W at the (112̄2)[11̄00] symmetric tilt grain boundary in hcp Ru (1.06 solute atoms per nm²) was studied in RPBE (remark: the same calculation in r2SCAN missed its lab check), where its solute segregation energy from its most stable site in bulk Ru to the most favourable segregation site (negative for exothermic segregation) equals -0.15 eV.